Crystal & Space group & Theory & Shear modulus [GPa] & Young's modulus [GPa] \\
\hline
HfSiAs & P4/nmm & DFT (r2SCAN) & 87 & 213 \\
ZnBeSi2N4 & I-4 & DFT (r2SCAN) & 151 & 370 \\
KC7Bi3 & P6/m & r2SCAN+rVV10 & 41 & 100 \\
Li3TiTaSi2O10 & Cmme & DFT-PBEsol & 63 & 159 \\
ordered In2Se2.5S0.5 & I-4m2 & DFT (r2SCAN) & 15 & 41 \\
ordered Y2Mg0.25Cd0.75Se4 & P-4m2 & r2SCAN+rVV10 & 19 & 52 \\
sodium cerate (Na2CeO3) & C2/m & DFT (r2SCAN) & 37 & 94 \\
Sr3Fe2O6 & Cc & r2SCAN+U & 44 & 115 \\